Within r2SCAN, interstitial O near the interface of SiO2 on Si0.5Ge0.5(001) strained to Si (0.1 Å into the Si0.5Ge0.5 from interface 1, bonded to 2 Si at charge 0, bonded to 2 Si at charge -2, Fermi level at the VBM of Si0.5Ge0.5, against O2 molecules) (remark: one site in one model; not checked against measurements) is found to have a defect formation energy E_f for q = 0 of -4.07 eV.